(1 0 0) tetragonal intermetallic RuCo$_2$Cu surface in I$\bar{4}$m2, 7.0 Å slab by DFT-r2SCAN → mean distance to the nearest neighbour 2.514 Å, distance between the film's outermost nuclei 5.482 Å, shortest distance between two atoms 2.481 Å
hexagonal iridium rhodium zinc silicide (IrRhZn$_4$Si$_2$) in P$\bar{6}$m2, (11$\bar{2}$0) slab, 8.1 Å slab by DFT-r2SCAN → mean distance to the nearest neighbour 2.417 Å, distance between the film's outermost nuclei 6.144 Å, shortest distance between two atoms 2.234 Å
(10$\bar{1}$0) rhombohedral intermetallic Ru$_2$Ir$_2$CuAl$_3$ surface in R$\bar{3}$m, 3.6 Å slab by DFT-PBEsol → mean distance to the nearest neighbour 2.410 Å, distance between the film's outermost nuclei 4.124 Å, shortest distance between two atoms 2.337 Å
(1 1 0) cubic Ba$_2$PoMnO$_6$ surface in Fm$\bar{3}$m, 5.8 Å slab by DFT-r2SCAN (remark: not the ground state) → mean distance to the nearest neighbour 2.024 Å, distance between the film's outermost nuclei 5.142 Å, shortest distance between two atoms 1.685 Å
(1 1 0) tetragonal intermetallic RuIrCu surface in P4/nmm, 7.6 Å slab by DFT-r2SCAN → mean distance to the nearest neighbour 2.521 Å, distance between the film's outermost nuclei 5.631 Å, shortest distance between two atoms 2.463 Å
TiCuB in Cmcm, (001) surface, 7.5 Å film by DFT-r2SCAN → mean distance to the nearest neighbour 2.074 Å, distance between the film's outermost nuclei 6.080 Å, shortest distance between two atoms 1.720 Å
GaAl2As3 in Cmc21, (010) surface, 10.4 Å film by DFT-HSE06 → mean distance to the nearest neighbour 2.419 Å, distance between the film's outermost nuclei 8.610 Å, shortest distance between two atoms 2.350 Å
Bi4S3Se3 in Pmc21, (010) surface, 11.5 Å film by DFT-PBEsol → mean distance to the nearest neighbour 2.664 Å, distance between the film's outermost nuclei 10.53 Å, shortest distance between two atoms 2.552 Å
(0 0 1) orthorhombic intermetallic Nb$_5$Ru$_6$Pt surface in Immm, 6.3 Å slab by DFT-r2SCAN → mean distance to the nearest neighbour 2.617 Å, distance between the film's outermost nuclei 4.629 Å, shortest distance between two atoms 2.557 Å
(1 0 1) tetragonal intermetallic Mg$_4$NiCu surface in P4/mcc, 4.0 Å slab by DFT-r2SCAN → mean distance to the nearest neighbour 2.479 Å, distance between the film's outermost nuclei 2.743 Å, shortest distance between two atoms 2.291 Å
cubic hafnium ruthenium carbide (Hf$_2$Ru$_6$C) in Fm$\bar{3}$m, (1 1 1) slab, 13.7 Å slab by DFT-r2SCAN → mean distance to the nearest neighbour 2.193 Å, distance between the film's outermost nuclei 11.41 Å, shortest distance between two atoms 2.001 Å
(1 1 0) cubic intermetallic Ti$_2$MnFe surface in Fm$\bar{3}$m, 4.1 Å slab by DFT-r2SCAN (remark: doubtful) → mean distance to the nearest neighbour 2.480 Å, distance between the film's outermost nuclei 2.409 Å, shortest distance between two atoms 2.441 Å
Mg4In3 in Immm, (001) surface, 11.1 Å film by DFT-r2SCAN → mean distance to the nearest neighbour 3.090 Å, distance between the film's outermost nuclei 9.338 Å, shortest distance between two atoms 3.067 Å
Nb4WSi3 in I4/mcm, (101) surface, 4.5 Å film by DFT-r2SCAN → mean distance to the nearest neighbour 2.563 Å, distance between the film's outermost nuclei 2.875 Å, shortest distance between two atoms 2.405 Å
orthorhombic cesium rubidium gold phosphide (CsRbAuP) in Ama2, (0 1 0) slab, 7.6 Å slab by DFT-r2SCAN → mean distance to the nearest neighbour 2.855 Å, distance between the film's outermost nuclei 7.995 Å, shortest distance between two atoms 2.354 Å
(1 0 0) orthorhombic intermetallic Y$_3$Sn$_7$ surface in Cmmm, 8.7 Å slab by DFT-r2SCAN → mean distance to the nearest neighbour 3.029 Å, distance between the film's outermost nuclei 7.304 Å, shortest distance between two atoms 2.900 Å
(11$\bar{2}$0) rhombohedral Ca$_4$N$_2$BrI surface in R$\bar{3}$m, 3.7 Å slab by DFT-HSE06 → mean distance to the nearest neighbour 2.445 Å, distance between the film's outermost nuclei 3.081 Å, shortest distance between two atoms 2.207 Å
TmFe4Si2 (100) in P4_2/mnm, 3.5 Å film by DFT-PBEsol → mean distance to the nearest neighbour 2.270 Å, distance between the film's outermost nuclei 3.037 Å, shortest distance between two atoms 2.161 Å
(11$\bar{2}$0) rhombohedral La$_4$N$_2$O surface in R$\bar{3}$m, 9.1 Å slab by DFT-r2SCAN → mean distance to the nearest neighbour 2.386 Å, distance between the film's outermost nuclei 7.655 Å, shortest distance between two atoms 2.205 Å
intermetallic BaZn, (110)-oriented slab, ~11 Å thick, outermost Ba replaced by Ca by DFT-PBEsol → mean distance to the nearest neighbour 3.156 Å, height between the outermost atoms 7.959 Å, distance from a replaced site to the nearest atom of the rest of the film 3.068 Å
(10$\bar{1}$0) hexagonal intermetallic UCoSn surface in P$\bar{6}$2m, 6.0 Å slab by DFT-PBEsol (remark: doubtful) → mean distance to the nearest neighbour 2.505 Å, shortest distance between two atoms 2.219 Å
(1 0 0) tetragonal ordered Hf$_{0.2}$Ti$_{0.8}$C surface in I4/m, 10.3 Å slab by DFT-r2SCAN → mean distance to the nearest neighbour 2.089 Å, distance between the film's outermost nuclei 9.585 Å, shortest distance between two atoms 1.939 Å
(0 1 0) monoclinic rubidium ozonide surface in P2$_1$/c, 14.1 Å slab by DFT-PBEsol → mean distance to the nearest neighbour 1.723 Å, distance between the film's outermost nuclei 12.50 Å, shortest distance between two atoms 1.318 Å
CoCu in R-3m, (10-11) surface, 6.4 Å film by DFT-PBEsol → mean distance to the nearest neighbour 2.411 Å, distance between the film's outermost nuclei 5.730 Å, shortest distance between two atoms 2.363 Å
(10$\bar{1}$0) trigonal intermetallic MnFe surface in P$\bar{3}$m1, 8.5 Å slab by DFT-PBEsol (remark: doubtful) → mean distance to the nearest neighbour 2.378 Å, distance between the film's outermost nuclei 6.926 Å, shortest distance between two atoms 2.374 Å
(11$\bar{2}$0) trigonal platinum monoboride surface in P$\bar{3}$m1, 7.7 Å slab by DFT-r2SCAN → mean distance to the nearest neighbour 2.007 Å, distance between the film's outermost nuclei 6.051 Å, shortest distance between two atoms 1.893 Å
intermetallic MgCu$_3$Zn$_2$, (10$\bar{1}$0)-oriented slab, ~11 Å thick, outermost Cu replaced by Ni by DFT-PBEsol → mean distance to the nearest neighbour 2.449 Å, height between the outermost atoms 9.605 Å, distance from a replaced site to the nearest atom of the rest of the film 2.313 Å
(1 1 0) orthorhombic intermetallic BaSr$_3$Pd surface in Cmc2$_1$, 7.4 Å slab by DFT-PBEsol → mean distance to the nearest neighbour 2.922 Å, distance between the film's outermost nuclei 6.085 Å, shortest distance between two atoms 2.882 Å
trigonal nickel zinc germanide (Ni$_2$Zn$_2$Ge) in P$\bar{3}$m1, (10$\bar{1}$0) slab, 6.8 Å slab by DFT-r2SCAN → mean distance to the nearest neighbour 2.351 Å, distance between the film's outermost nuclei 5.473 Å, shortest distance between two atoms 2.241 Å
Au2Cu3 in R-3m, (0001) surface, 3.6 Å film by DFT-r2SCAN → mean distance to the nearest neighbour 2.524 Å, distance between the film's outermost nuclei 2.644 Å, shortest distance between two atoms 2.443 Å
monoclinic Mo$_4$S$_5$Se$_2$Te in Pm, 2D sheet, 1L by HSE06+D3 → mean distance to the nearest neighbour 2.424 Å, height between the outermost atoms 3.663 Å, lattice constant a 3.213 Å, lattice constant b 11.07 Å
BaNCOI in Pnma, (001) surface, 17.7 Å film by DFT-HSE06 → mean distance to the nearest neighbour 1.967 Å, distance between the film's outermost nuclei 15.98 Å, shortest distance between two atoms 1.180 Å